Computed values

## MoP (molybdenum phosphide) in P-6m2, one excess Nb atom, on a Mo site, having kicked out the Mo atom
r2SCAN results
Bader charge on Nb: 1.29 e
Nb site moment, m(Nb): 0 μB
relaxation volume: 28.3 Å^3
nearest Nb–P separation: 2.49 Å